Simulation summary

Compound	System	Functional	Intra-adsorbate H–H bond length [angstrom]
H2* on CO-precovered Ir(111), 5.8 CO nm⁻²	slab cell with a surface area of 1.03 nm²	rev-vdW-DF2	0.75
H2 adsorbed on the H-precovered (9.7 nm⁻²), Si-terminated (112) surface of tetragonal MoSi2	slab cell with a surface area of 1.24 nm²	rev-vdW-DF2	0.75
H2 adsorbed on Al-terminated θ-CuAl2(001) precovered with 2.7 (Cp) per nm²	slab cell with a surface area of 1.83 nm²	rev-vdW-DF2	0.75